Computed values

formula & symmetry & functional & shear modulus (Hill average) [GPa] & Young's modulus (Hill average) [GPa] & elastic constant C11 [GPa] & elastic constant C12 [GPa] & elastic constant C13 [GPa] & elastic constant C33 [GPa] \\
\hline
In$_{3}$Ga$_{2}$P$_{3}$As$_{2}$ & R3m & MACE-MPA-0 (machine-learned potential) & 28.26 & 74.05 & 110.7 & 45.82 & 37.23 & 122.8 \\